Simulation summary

## Li2HfTeO6 in R3
r²SCAN+D3 results
formation energy: -2.40 eV per atom